{"compound": "MnFeRh14", "space_group": "P4/mmm", "method": "r2SCAN", "smallest rhodium–rhodium separation d_min [Å]": 2.67, "NN Fe–Rh separation [Å]": 2.68, "NN Mn–Rh separation [Å]": 2.68}
{"compound": "Ca4PdSn", "space_group": "#15", "method": "r2SCAN", "formation energy per atom [eV/atom]": -0.58}
{"compound": "Gd3CdAlS7", "space_group": "P63", "system": "155Gd Mössbauer spectrum", "method": "r2SCAN", "δ(Gd) relative to the SmPd3 source [mm/s]": 0.58, "Gd quadrupole coupling constant [mm/s]": -4.47, "electric field gradient (EFG) Vzz at gadolinium nuclei [×10²¹ V/m²]": -10.2, "EFG asymmetry parameter η at the Gd site": 0.06}
{"compound": "C5H11N3S", "space_group": "P21/c", "method": "r2SCAN+rVV10 shifted to the HSE06 gap", "n∞": 1.76, "electronic contribution to the dielectric constant": 3.11, "index of refraction at 589 nm": 1.81, "birefringence in the long-wavelength limit": 0.338, "birefringence Δn at 589 nm": 0.397, "Abbe no.": 21}
{"compound": "Zr4SnC3", "space_group": "#194", "method": "r2SCAN", "unscreened Drude plasma frequency ħω_p [eV]": 3.85, "lowest principal unscreened plasma frequency [eV]": 3.42, "lowest bulk plasmon energy [eV]": 16.95, "solar absorptance of an opaque sample [%]": 47, "T_vis of a 10 nm film [%]": 26, "hyperbolic bandwidth [eV]": 0.00}
{"compound": "NiMnFeS3", "space_group": "#11", "method": "r2SCAN+rVV10", "remark": "metallic, and in good metals electrons carry most of the heat", "bulk-to-shear modulus ratio": 1.54, "longitudinal sound velocity vL [km s⁻¹]": 3.87, "transverse wave speed cT [km s⁻¹]": 2.28, "average speed of sound [km s⁻¹]": 2.53, "Debye temp. [K]": 291, "minimum lattice thermal conductivity κ_min [W/(m K)]": 0.70}
{"compound": "anti-ThCr2Si2-type Ho2BiO2", "method": "r2SCAN", "stiffness matrix element C11 [GPa]": 153, "stiffness matrix element C12 [GPa]": 75.7, "stiffness matrix element C13 [GPa]": 37.2, "stiffness matrix element C33 [GPa]": 124, "stiffness matrix element C44 [GPa]": 23.7, "stiffness matrix element C66 [GPa]": 65.3}
{"compound": "Y4Ga2C", "space_group": "#139", "method": "r2SCAN", "interband imaginary permittivity ε″ at 3 eV": 15, "interband imaginary permittivity ε″ at 5 eV": 6.5}